First-principles data

Crystal; Space group; Case; Theory; Remark; Result
TaFe2Pt; I-4m2; (100) surface, 7.4 Å thick layer; DFT (PBEsol); -; "⟨d_NN⟩ 2.571 Å; film thickness measured between the outermost atomic centers 5.521 Å; shortest interatomic distance 2.460 Å"
BaPd2Ge; P63/mmc; (11-20) surface, 8.8 Å thick layer; r2SCAN meta-GGA; -; "⟨d_NN⟩ 2.701 Å; film thickness measured between the outermost atomic centers 7.117 Å; shortest interatomic distance 2.506 Å"
Ca2Ni2GaC; Immm; (100) surface, 6.0 Å thick layer; r2SCAN meta-GGA; -; "⟨d_NN⟩ 2.142 Å; film thickness measured between the outermost atomic centers 4.092 Å; shortest interatomic distance 1.747 Å"
PbHg4Se5; Imm2; (100) surface, 4.4 Å thick layer; HSE06 hybrid DFT; -; "⟨d_NN⟩ 2.606 Å; film thickness measured between the outermost atomic centers 3.129 Å; shortest interatomic distance 2.569 Å"
Ta2PtAl3; P63/mmc; (10-10) surface, 13.4 Å film; r2SCAN meta-GGA; -; "⟨d_NN⟩ 2.602 Å; film thickness measured between the outermost atomic centers 12.24 Å; shortest interatomic distance 2.400 Å"
TiIrCoGe; I-4m2; (100) surface, 3.8 Å film; r2SCAN meta-GGA; -; "⟨d_NN⟩ 2.251 Å; film thickness measured between the outermost atomic centers 2.298 Å; shortest interatomic distance 2.115 Å"
WRu3Al2; P4/mmm; (110) surface, 8.5 Å thick layer; r2SCAN meta-GGA; -; "⟨d_NN⟩ 2.553 Å; film thickness measured between the outermost atomic centers 6.509 Å; shortest interatomic distance 2.477 Å"
YTi2Ru3; P4/mmm; (110) surface, 8.8 Å thick layer; r2SCAN meta-GGA; -; "⟨d_NN⟩ 2.599 Å; film thickness measured between the outermost atomic centers 7.588 Å; shortest interatomic distance 2.513 Å"
Nb2CSSe; P3m1; sheet, 2 layers; r²SCAN+D3(BJ); -; "⟨d_NN⟩ 2.361 Å; distance between the outermost atomic planes 14.56 Å; mean interlayer distance 8.798 Å"
TaNb4Ga3; I4/mcm; (101) surface, 11.3 Å thick layer; r2SCAN meta-GGA; -; "⟨d_NN⟩ 2.665 Å; film thickness measured between the outermost atomic centers 9.951 Å; shortest interatomic distance 2.567 Å"
HfPtPd2; I4/mmm; (100) surface, 7.9 Å thick layer; r2SCAN meta-GGA; -; "⟨d_NN⟩ 2.713 Å; film thickness measured between the outermost atomic centers 5.956 Å; shortest interatomic distance 2.674 Å"
TiRu3Al2; -; (010) thin film, roughly 13 Å in thickness, a {110} face of the cubic parent, outermost aluminum substituted with germanium; DFT (PBEsol); -; "⟨d_NN⟩ 2.580 Å; distance between the outermost atomic planes 10.51 Å; nearest-neighbour separation between a substitutional atom and the host film 2.559 Å"
LaZnGa3; -; (100) film, about 9 Å thick, with In for the outermost Ga; DFT (PBEsol); -; "⟨d_NN⟩ 2.697 Å; distance between the outermost atomic planes 7.478 Å; nearest-neighbour separation between a substitutional atom and the host film 2.653 Å"
MgY4Te5; I4/m; (100) surface, 9.6 Å thick layer; r2SCAN meta-GGA; -; "⟨d_NN⟩ 2.946 Å; film thickness measured between the outermost atomic centers 9.364 Å; shortest interatomic distance 2.788 Å"
ZrMnGe; Pnma; (010) surface, 5.6 Å thick layer; DFT (PBEsol); -; "⟨d_NN⟩ 2.528 Å; film thickness measured between the outermost atomic centers 3.862 Å; shortest interatomic distance 2.413 Å"
Mo3InS3; P63/m; (0001) surface, 11.1 Å thick layer; r2SCAN meta-GGA; -; "⟨d_NN⟩ 2.538 Å; film thickness measured between the outermost atomic centers 8.922 Å; shortest interatomic distance 2.423 Å"
Hf6GaSb2; P-62m; (10-10) surface, 19.4 Å thick layer; r2SCAN meta-GGA; -; "⟨d_NN⟩ 2.815 Å; film thickness measured between the outermost atomic centers 17.66 Å; shortest interatomic distance 2.666 Å"
YMnFeGe2; I-4m2; (100) surface, 7.8 Å thick layer; r2SCAN meta-GGA; -; "⟨d_NN⟩ 2.531 Å; film thickness measured between the outermost atomic centers 6.203 Å; shortest interatomic distance 2.373 Å"
Hf2ZrNbN4; R-3m; (11-20) surface, 7.9 Å thick layer; r2SCAN meta-GGA; -; "⟨d_NN⟩ 2.138 Å; film thickness measured between the outermost atomic centers 6.392 Å; shortest interatomic distance 2.049 Å"
CsNa2CuS2; I4/mmm; (100) surface, 4.9 Å thick layer; DFT (PBEsol); -; "⟨d_NN⟩ 2.479 Å; film thickness measured between the outermost atomic centers 2.570 Å; shortest interatomic distance 2.098 Å"
wolframite-type NiMoO4; P2/c; (001) surface, 9.7 Å film; DFT (PBEsol); not the ground state; "⟨d_NN⟩ 1.834 Å; film thickness measured between the outermost atomic centers 9.094 Å; shortest interatomic distance 1.757 Å"
Ta2VRu5; Pbam; (100) surface, 5.3 Å thick layer; r2SCAN meta-GGA; -; "⟨d_NN⟩ 2.445 Å; film thickness measured between the outermost atomic centers 4.035 Å; shortest interatomic distance 2.378 Å"
HgPF6Br; P1; isolated sheet, 1-layer; HSE06+D3; -; "⟨d_NN⟩ 1.809 Å; distance between the outermost atomic planes 4.659 Å; a-axis lattice constant 4.489 Å; unit-cell edge length b 5.357 Å"
Cu2MoCl6; R3; sheet, 1 layer; r²SCAN+D3(BJ); -; "⟨d_NN⟩ 2.230 Å; distance between the outermost atomic planes 2.872 Å; a-axis lattice constant 6.263 Å"
Ba2PtAs2; C2/m; (010) surface, 6.4 Å film; r2SCAN meta-GGA; -; "⟨d_NN⟩ 2.754 Å; film thickness measured between the outermost atomic centers 5.187 Å; shortest interatomic distance 2.436 Å"
CrTi2Te4; -; (110) thin film, ca. 7 Å thick, in the ordered crystal's own setting, outermost Te sites occupied by S; DFT (PBEsol); -; "⟨d_NN⟩ 2.478 Å; distance between the outermost atomic planes 5.737 Å; nearest-neighbour separation between a substitutional atom and the host film 2.348 Å"
Hf5Ga; Cmmm; (010) surface, 13.1 Å thick layer; r2SCAN meta-GGA; -; "⟨d_NN⟩ 3.007 Å; film thickness measured between the outermost atomic centers 10.77 Å; shortest interatomic distance 2.975 Å"
titanium dioxide-II; -; (110) surface, 10.5 Å thick layer; HSE06 hybrid DFT; -; "⟨d_NN⟩ 1.839 Å; film thickness measured between the outermost atomic centers 9.234 Å; shortest interatomic distance 1.781 Å"
La4In3; R-3; (11-20) surface, 14.6 Å thick layer; r2SCAN meta-GGA; -; "⟨d_NN⟩ 3.232 Å; film thickness measured between the outermost atomic centers 13.76 Å; shortest interatomic distance 3.143 Å"
ScPdAu4; -; (010) thin film, ca. 9 Å thick, in the ordered crystal's own setting, outermost Au sites occupied by Ag; DFT (PBEsol); -; "⟨d_NN⟩ 2.801 Å; distance between the outermost atomic planes 7.234 Å; nearest-neighbour separation between a substitutional atom and the host film 2.798 Å"
ZnInAsSe; R3m; (11-20) surface, 8.3 Å thick layer; HSE06 hybrid DFT; -; "⟨d_NN⟩ 2.488 Å; film thickness measured between the outermost atomic centers 7.138 Å; shortest interatomic distance 2.435 Å"
Ca2CuF8; C2/m; (100) surface, 13.3 Å film; r2SCAN meta-GGA; -; "⟨d_NN⟩ 1.970 Å; film thickness measured between the outermost atomic centers 11.31 Å; shortest interatomic distance 1.744 Å"